## SrAlGe (space group P-6m2), (10-10) surface, ending in Sr over Ge
r²SCAN results
E_vac − EF: 1.83 eV

## TiW3 (110) (space group P4/mmm), top layer half a layer of W, then TiW
r²SCAN results
E_vac − EF: 3.75 eV

## LuAuSi (10-10) (space group P-6m2), top layer Lu, then Si
r²SCAN results
E_vac − EF: 2.72 eV

## Ca5Ni15B4 (space group P63/mmc), (10-11) surface, ending in CaNi over B
r²SCAN results
E_vac − EF: 3.62 eV

## Y4Pd3Si (001) (space group Pmm2), top layer Y, then Pd
r²SCAN results
E_vac − EF: 3.11 eV

## ZnMoN2 (0001) (space group P63mc), top layer N, then Mo
r²SCAN results
E_vac − EF: 6.80 eV

## Zr3InN (130) (space group Cmcm), top layer In, then 3 Zr
r²SCAN results
E_vac − EF: 3.74 eV

## LaPdAuGe2 (100) (space group P4/nmm), top layer LaPdAuGe2, then LaPdAuGe2
r²SCAN results
E_vac − EF: 4.06 eV

## Cu2C3S3 (space group P-1), (100) surface, ending in Cu over S
r²SCAN results
E_vac − EF: 5.07 eV

## Cu7Ag (100) (space group Fm-3m), top layer 4 Cu, then Cu3Ag
r²SCAN results
E_vac − EF: 4.50 eV

## Rh3P2 (space group P-4m2), (100) surface, ending in RhP over Rh2P
r²SCAN results
E_vac − EF: 4.76 eV

## La21Mn8C12Bi7 (100) (space group Fm-3m), top layer half a layer of C, then 4 La
r²SCAN results
E_vac − EF: 2.75 eV

## LuCoC2 (011) (space group Amm2), top layer Co, then C
r²SCAN results
E_vac − EF: 4.11 eV

## gersdorffite-P213 (NiAsS), (110) slab, top layer S, then Ni2AsS
r²SCAN results
E_vac − EF: 5.18 eV

## Sc2TeSe (space group R3m), (10-11) surface, ending in Sc over Te
r²SCAN results
E_vac − EF: 2.95 eV

## BaSrMg2 (100) (space group Fm-3m), top layer 2 Mg, then BaSr
r²SCAN results
E_vac − EF: 3.35 eV